According to r2SCAN meta-GGA, Ca2In (Pnma) (+2% (001) biaxial strain) has a longest Ca bond length in the first coordination shell of 4.147 Å and a lattice strain perpendicular to the (001) planes of -1.108 %.